Computed values

r2SCAN with HSE06 band edges run on zinc-blende AsGa (F-43m, no. 216), Cd_Ga (remark: this method missed its lab check) finished: maximum stable charge state, q_max = 0.00 e, minimum stable charge state = -1 e
RPBE + transition-state theory with a kT/h prefactor run on near-interface Si dangling bond (back bonds: 2 N, 1 O) in Si2N2O on Si(001), 3.4 Å into the amorphous Si2N2O from interface 2, total charge 0, reaction: Si-H → bare Si + H on a nearby anion (remark: one path at one site in one model; a route with other bond changes is lower; not checked against measurements) finished: log10(kf/s⁻¹) with zero-point energy correction at 125 °C = -19.4, log10(kf/s⁻¹) with zero-point energy correction at 400 °C = -6.0, log10(k_rev/s⁻¹) with zero-point energy correction at 125 °C = 9.0, log10(k_rev/s⁻¹) with zero-point energy correction at 400 °C = 10.8
optB88-vdW//rev-vdW-DF2 run on the reaction MoH2Cp2* + H* → MoH2(Cp)* + CpH* on Si-terminated hexagonal MoSi2(10-11) (remark: this method puts whole depositions too far uphill) finished: reaction energy relative to isolated adsorbed species, without coadsorbate interactions = -1.66 eV
rev-vdW-DF2 run on B in place of one Ru atom 2.1 Å below the Al/Ru-terminated RuAl(110) surface, B relaxes off the site (remark: this method missed its lab check on pure metals) finished: formation energy of substitutional B at the Ru site relative to BH3(g) − 3/2 H2(g) and Ru(s) = -0.12 eV, impurity segregation energy, E(this site) − E(same site type 4.2 Å deep) = -1.22 eV
r2SCAN+rVV10 run on SiI4 on beta-Si3N4 (0001) having 6.0 NH2/nm² plus 6.0 NH/nm², adsorbed without dissociation, 0.67/nm² finished: adsorbate net charge from Bader analysis = 0.01 e, adsorbate-induced shift of the vacuum level = 0.22 eV
r2SCAN+rVV10 with HSE06 band edges run on α-GeSe (Pnma, no. 62), O_i (remark: a lower state may be missing) finished: ZPL (h⁺ capture at q = -2) = 0.69 eV
optB88-vdW//rev-vdW-DF2 run on SiHCH3(ads) → CH3(ads) + SiH(ads) on Si-terminated t-WSi2(112) (remark: the same calculation in rev-vdW-DF2 missed its lab check; the surface itself rearranges) finished: activation energy from the adsorbed reactant = 1.17 eV
rev-vdW-DF2//r2SCAN+rVV10 run on amorphous Al2O3 with 7.2×10¹⁴ OH/cm², reaction EtSH → SEt* + H* (by S-H scission; EtSH = ethanethiol), A = 1.11 nm² per cell (remark: r2SCAN+rVV10 missed its lab check on barriers; one patch of a glass that a learned potential made; the slab has a lower form) finished: activation barrier relative to the adsorbed state = 0.64 eV, saddle-point energy relative to the isolated reactants = -0.13 eV
r2SCAN molecular dynamics run on rearranged form of bare monoclinic HfO2(001), recoil ejection of O from the surface, kick 25° from the outward normal at a random open azimuth to the O atom, which has 2 O-Hf bonds to the surface and is outermost, 1.06 nm² cell at 0 K, one trajectory after a recoil of 10.83 eV finished: surface-normal KE of O (t = 5.72 fs) = 6.86 eV, surface-normal KE of O (t = 11.59 fs) = 4.03 eV, surface-normal KE of O (t = 20.64 fs) = 2.14 eV, surface-normal KE of O (t = 31.98 fs) = 1.25 eV, surface-normal KE of O (t = 45.75 fs) = 0.77 eV, surface-normal KE of O (t = 64.02 fs) = 0.55 eV
ωB97M-V//ωB97X-D3(BJ) run on gaseous IrCp(SMe2), name: (cyclopentadienyl)(dimethyl sulfide)iridium (remark: a ground state's spin is unsure) finished: C(2p) character of the hole left by vertical ionisation = 44 %, Ir(5d) character of the hole left by vertical ionisation = 40 %, S(3p) character of the hole left by vertical ionisation = 5 %, proportion of the orbital losing an electron on vertical ionization that is not described by the free atoms' occupied shells = 7 %, root-mean-square (RMS) radius of the orbital from which the electron is removed in vertical ionization = 2.1 Å
r2SCAN+rVV10 run on Pca2₁ HfO2 with La on 6.25% and W on 3.12% of the cation sites, stress-free, single Hf29La2WO64 special quasirandom structure, collective polarization reversal through the Pbcm intermediate with oxygen crossing the cation planes finished: average relative displacement of anions and cations on polarization reversal = 0.706 Å, path-averaged effective charge of an anion = -2.04 e
r2SCAN-D4/SMD//B3LYP-D4 with no outer waters run on the aqueous equilibrium [Cd(H2O)7]²⁺ + C2H3O2⁻ ⇌ [Cd(C2H3O2)(H2O)6]⁺ + H2O, ligand, in any protonation state: acetate (remark: the same calculation in ωB97M-V/SMD missed its lab check; the method's mean absolute error on like measurements is 8.8 log units) finished: log10 K_assoc at T = 25 °C = 5.6
r2SCAN+rVV10 run on clean Ru(0001), reaction C2H5S* + H2O → EtSH + OH* at a full inhibitor layer of ethanethiol (bound by EtSH → C2H5S* + ½ H2; 6.3 per nm²), A = 1.57 nm² per cell (remark: this method missed its lab check on layers' densities and losses) finished: reaction energy before product desorption, relative to the separated reactants = 0.70 eV, ΔE_rxn (separated reactants → separated products) = 1.15 eV, energy of desorption of the volatile product = 0.45 eV
rev-vdW-DF2//r2SCAN+rVV10 run on adatom-bearing Mo(110), reaction Mo(hfac)2* → Mo(hfac)2(g) at the added Mo atom (originally bonded to 4 Mo), surface area of 1.75 nm² per cell (remark: not checked against measurements; a state may be metastable; another spin state is close in energy) finished: etch product desorption energy = 8.13 eV
RPBE//rev-vdW-DF2 run on reaction AlCpCl* → Al(Cp)* + Cl* on Al-terminated γ-TiAl(110) (remark: this method puts whole depositions too far uphill) finished: reaction energy relative to isolated adsorbed species, without coadsorbate interactions = 0.09 eV
rev-vdW-DF2 run on reaction Ti(CH3CH(CH3)O)3(NH3)* → Ti(CH3CH(CH3)O)3(NH2)* + H* on N/Ti-terminated TiN(100) finished: N–H distance in the transition state, breaking bond = 1.34 Å, transition-state imaginary-mode wavenumber with immobile slab atoms, sign dropped = 1386 1/cm, transition-state net Bader charge of the adsorbate = -0.33 e, ZPE correction to the forward barrier = -0.13 eV